Computed values

Al5 As2 P1 Sb2 (Imm2, orthorhombic) by PBE => reciprocal of the direction-averaged inverse hole effective mass 0.309 m₀